DFT results

compound  symmetry  system  method  remark  surface energy per unit area [J/m^2]
TaNbAsP(010) slab  Imm2  6.8 Å thin film  DFT (LDA)  doubtful: it includes the strain energy of another functional's geometry  2.84